First-principles data

CaMg2Al2N4 (Cm, #8), neutral magnesium vacancy (V(Mg)) (3-fold site), 27-atom cell by LDA → net spin moment of the cell 1.918 μB, largest spin moment on one atom 0.326 μB
MgY2Se3 (I4/mmm), (110) surface, 11.2 Å film by r²SCAN+SOC (remark: doubtful: it includes the strain energy of another functional's geometry) → surface energy 0.5 J/m²
PtNi3(010) (C2/m, #12), 7.8 Å film by HSE06 (remark: doubtful) → work function 4.4 eV
TaZnAl2 (P4/mmm), Mo substituting for Ta, 1 in 8 by OFR2 (remark: doubtful: it includes the strain energy of another functional's geometry) → substitution energy 0.4 eV
HfNbCS (P-6m2), (11-20) surface, 6.6 Å film by PBEsol → surface energy 2.4 J/m²
Ga7As5Sb2 (P1, #1), neutral antimony vacancy (V(Sb)) (site 2 of 2), 28-atom cell by r²SCAN → mean outward shift of the defect site's first shell of neighbours -0.320 Å, largest shift of a host atom 0.853 Å
Y2RuF2(100) (I4/mmm, #139), 12.2 Å film by vdW-DF2 (remark: doubtful: it includes the strain energy of another functional's geometry) → surface energy 1.1 J/m²
fergusonite gadolinium tantalate (C2/c, #15), copper substituting for tantalum (Cu(Ta)), 1 in 4 by PBEsol → net spin moment of the cell 26.04 μB, largest spin moment on one atom 6.849 μB
Zr4PtGa (P4/mcc) by PET-OMat-S (machine-learned potential) → energy of formation -0.6 eV per atom
In5GaN6 (R3, #146), neutral nitrogen vacancy (V(N)) (site 3 of 4), 24-atom cell by HSE06 → computed widest gap near the Fermi level 1.443 eV, computed gap between filled and empty levels 0.000 eV
MnCoNiSe3 (P2_1/m, #11) by PBEsol+DMFT → largest lasting moment of a d shell in the paramagnet 3.407 μB, largest instantaneous moment of a d shell 3.628 μB
BaPd2Sb2(100) (P4/nmm, #129), 9.4 Å film by optB86b-vdW → work function 3.9 eV
CoNiAs (Pnma, #62) by PBEsol → lattice constant a 5.967 Å, lattice constant b 3.490 Å, lattice constant c 6.797 Å
In2PAs(100) (Pca2_1, #29), 7.3 Å film by HSEsol → electron affinity 3.8 eV
HfCo6Zn5, film with its surfaces parallel to the (010) planes, about 12 Å thick ({110} on the underlying cubic axes), with Li for the outermost Zn by HISS → computed band gap 0.0 eV
Co2Ni7(11-20) (P-31m, #162), 8.5 Å film by HSE06 (remark: doubtful: it includes the strain energy of another functional's geometry) → surface energy 1.8 J/m²
Zr3Ru2Si4(010) (C2/m, #12), 4.0 Å film by HSE06 → work function 4.4 eV
Cu3P2O8 (R3, #146), germanium substituting for phosphorus (Ge(P)) (site 2 of 2), 1 in 4 by r²SCAN (remark: not the ground state) → largest spin moment on one atom 0.674 μB
Ga3Al2P2Sb3 (Cm), neutral P-on-Sb antisite (site 1 of 3), 30-atom cell by PBEsol → computed widest gap near the Fermi level 0.597 eV, computed gap between filled and empty levels 0.597 eV
YScCu (P4/nmm, #129), neutral copper vacancy (V(Cu)), 24-atom cell, from the pure elements by r²SCAN+SOC (remark: doubtful: it includes the strain energy of another functional's geometry) → defect formation energy 1.2 eV
MgPbS2(100) (C2/m, #12), 14.0 Å film by r²SCAN+rVV10 → electron affinity 3.0 eV
Ga3Al5As8 (Cm, #8), neutral interstitial gallium (Ga(i)), 64-atom cell, from the pure elements by PET-OMAD-S (machine-learned potential) → defect formation energy 1.8 eV
ZrTeSe4 (C2/m, #12), 2D form, 2 layers by rVV10 → ionization potential 5.7 eV
LiSc2NbO6 (R3, #146), tungsten substituting for niobium (W(Nb)), 1 in 4 by WC (remark: doubtful: differences from other cells or methods may come from unequal k-meshes, smearings or other settings) → largest spin moment on one atom 0.494 μB
Hf5NbN6 (P-6m2, #187), carbon substituting for nitrogen (C(N)) (site 3 of 3), 1 in 24 by HSEsol → density of states within about 0.4 eV of the Fermi level 0.212 states/eV per atom
CdZn3S2Te2 (P3m1, #156), neutral cadmium vacancy (V(Cd)), 32-atom cell by PBEsol → computed widest gap near the Fermi level 0.807 eV, computed gap between filled and empty levels 0.000 eV
Pd2Sn (Pnma) by HISS → density of states within about 0.4 eV of the Fermi level 0.259 states/eV per atom
Rb3IrO4 (I4/mmm, #139) by TM → largest spin moment on one atom 0.962 μB
ScAuAg (I4mm, #107) by PET-OMat-S (machine-learned potential) → volume 19 Å³ per atom
Zr5Te6 (P-3m1, #164), magnesium substituting for zirconium (Mg(Zr)) (site 1 of 4), 1 in 15 by r²SCAN → density of states within about 0.4 eV of the Fermi level 0.635 states/eV per atom
Pb2STe (R3m, #160) by WC → computed widest gap near the Fermi level 1.071 eV, computed gap between filled and empty levels 1.071 eV
Mg2InCr3S8 (R-3m, #166), chlorine substituting for sulfur (Cl(S)) (next to 3 Cr and 1 Mg), 1 in 16 by r²SCAN+rVV10 (remark: not the ground state) → substitution energy 0.2 eV